LDA predicts that a 5-layer stack of WS2 in AbA BcB CbC BaB AcA stacking (atomic planes listed from the bottom, A/B/C for anions and a/b/c for cations) (remark: not checked against measurements) has a lattice constant (fixed at the monolayer value) of 3.131 Å, an electrostatic potential offset between vacuum plateaus (top minus bottom) of -237.5 mV and an out-of-plane polarization P_2D (positive upward) of -2.103 pC/m.